Calculated properties

formula; symmetry; system; method; remark; interstitial He–vacancy binding energy without zero-point correction (positive = attractive) [eV]; trapping energy of interstitial helium at the vacancy (positive if trapping is favourable, including r2SCAN zero-point energy) [eV]
AlTi; P4/mmm; helium trapped by the aluminum vacancy, He surrounded by 5 Ti and 7 Al, one Ti atom transferred from the Ti to the Al sublattice; PBEsol on rescaled r2SCAN geometries; "not checked against measurements; run without spin, though r2SCAN would give the crystal moments"; 2.09; 2.14